DFT results

When rhombohedral VTa2N3 [R32] is calculated with DFT (LDA) (remark: doubtful), the density of states within about 0.2 eV of the Fermi level is 0.068 states/eV per atom.

We ran DFT (LDA) on tetragonal CrWO6 [P4/mmm] (at 3 gigapascals) and found that its density of states within about 0.2 eV of the Fermi level is 0.418 states/eV per atom.

When Mo2N [I41/amd] is calculated with WC, the density of states within about 0.2 eV of the Fermi level is 0.676 states/eV per atom.

We ran LDA (VWN) on trigonal Nb2MoN3 [P-3m1] and found that its density of states within about 0.2 eV of the Fermi level is 0.571 states/eV per atom.

When a 2D sheet of SMoO6 is calculated with DFT-PBE, the density of states within about 0.2 eV of the Fermi level is 0.231 states/eV per atom.

When SiPb [I-4m2] is calculated with DFT-PBE, the density of states within about 0.2 eV of the Fermi level is 0.463 states/eV per atom and the mean Fermi velocity is 11.90 10⁵ m/s.

When AuCu3-type In3Sc (uniaxial [111] strain of -1.2%) is calculated with DFT-PBEsol (remark: doubtful), the density of states within about 0.2 eV of the Fermi level is 0.510 states/eV per atom and the mean Fermi velocity is 5.718 10⁵ m/s.

We ran DFT (LDA) on monoclinic AlNiCo [Cm] (biaxial ε_∥ = +2%, (001) plane) and found that its density of states within about 0.2 eV of the Fermi level is 1.011 states/eV per atom, its spin polarisation near the Fermi level is -24.89 % and its largest spin moment on one atom is 0.456 μB.

We ran DFT-PBEsol on Pd [I4/mmm] and found that its density of states within about 0.2 eV of the Fermi level is 1.512 states/eV per atom and its mean Fermi velocity is 4.220 10⁵ m/s.

In the lab, unstrained Ni3Fe (Cu3Au type, Pm-3m) shows an ordered moment of 2.99 μB (for Fe, ordered state). We ran DFT-PBE on awaruite (Ni3Fe) (ε = +1.5% along [111], all other strain components zero) and found that its density of states within about 0.2 eV of the Fermi level is 0.772 states/eV per atom, its mean Fermi velocity is 3.112 10⁵ m/s, its spin polarisation near the Fermi level is -61.02 %, its largest spin moment on one atom is 2.916 μB, its energy relative to the unstrained cell is 2.543 meV/atom and its uniaxial stress, positive in tension is 5.092 GPa.

We ran DFT-PBEsol on LaBiFe2O6 [R32] (spins ferromagnetic) and found that its density of states within about 0.2 eV of the Fermi level is 0.582 states/eV per atom, its spin polarisation near the Fermi level is -62.25 % and its largest spin moment on one atom is 2.571 μB.

We ran PBE+rVV10L on beta1-divanadium hydride (+3% biaxial strain parallel to (001), zero out-of-plane strain) and found that its density of states within about 0.2 eV of the Fermi level is 0.725 states/eV per atom and its mean Fermi velocity is 3.349 10⁵ m/s.

We ran DFT (LDA) on rhombohedral Hf5CN4 [R-3m] and found that its density of states within about 0.2 eV of the Fermi level is 0.274 states/eV per atom.

We ran DFT (LDA) on BeAl [P-6m2] (at 6 GPa) and found that its density of states within about 0.2 eV of the Fermi level is 0.391 states/eV per atom and its mean Fermi velocity is 11.31 10⁵ m/s.

We ran optB88-vdW on rhombohedral SnHg3Pt2 [R3m] (lattice fixed to that of Pt2In3Sn) and found that its density of states within about 0.2 eV of the Fermi level is 0.463 states/eV per atom.

When tetragonal Al4CuPt [P4/mmm] is calculated with DFT-PBE (remark: doubtful: the k-mesh, or the interpolation on it, may be too coarse), the density of states within about 0.2 eV of the Fermi level is 0.360 states/eV per atom.

We ran DFT-PBE on Ni5Ga3 [Cmmm] (+3% uniaxial strain along [100], other dimensions held) and found that its density of states within about 0.2 eV of the Fermi level is 0.483 states/eV per atom, its energy relative to the unstrained cell is 6.546 meV/atom and its uniaxial stress, positive in tension is 5.805 GPa.

We ran DFT-PBEsol on tetragonal NiPdSi2 [P4mm] (at 3 gigapascals) and found that its density of states within about 0.2 eV of the Fermi level is 0.279 states/eV per atom and its mean Fermi velocity is 6.409 10⁵ m/s.

We ran DFT-PBE on cubic In (indium metal) [Im-3m] and found that its density of states within about 0.2 eV of the Fermi level is 0.486 states/eV per atom, its mean Fermi velocity is 14.18 10⁵ m/s, its elastic constant C11 is 34.10 GPa, its elastic constant C12 is 34.94 GPa and its elastic constant C44 is 9.27 GPa.

We ran RPBE on hexagonal TlY2P3 [P-6m2] and found that its density of states within about 0.2 eV of the Fermi level is 0.274 states/eV per atom.

When monoclinic In5N2P3 [Cm] (biaxial ε_∥ = -3%, (11-20) plane) is calculated with BLYP, the density of states within about 0.2 eV of the Fermi level is 0.068 states/eV per atom.

When tetragonal BiVO4 (bismuth vanadium tetraoxide) [P-4m2] is calculated with DFT-r2SCAN, the density of states within about 0.2 eV of the Fermi level is 0.276 states/eV per atom.

When orthorhombic Al4ZnNiMn2 [Pmmm] is calculated with WC, the density of states within about 0.2 eV of the Fermi level is 0.429 states/eV per atom, the spin polarisation near the Fermi level is -1.89 % and the largest spin moment on one atom is 2.406 μB.

We ran SCAN on hexagonal Sn (elemental tin) [P63/mmc] (remark: doubtful) and found that its density of states within about 0.2 eV of the Fermi level is 0.059 states/eV per atom.